According to HSE06, Mn (space group R-3m) (+2% biaxial strain in the (0001) plane, other dimensions held) has a density of electronic states g(E) within roughly 0.2 eV on either side of the Fermi level of 0.755 states/eV per atom, an average Fermi velocity of 3.660 10⁵ m/s, an E(ε) − E(0) of 19.24 meV/atom and a direction-averaged in-plane stress σip (positive for tension) of 14.24 GPa.
At the LDA level, SrPd2Ga3 (space group P6/mmm) shows a density of electronic states g(E) within roughly 0.2 eV on either side of the Fermi level of 0.551 states/eV per atom.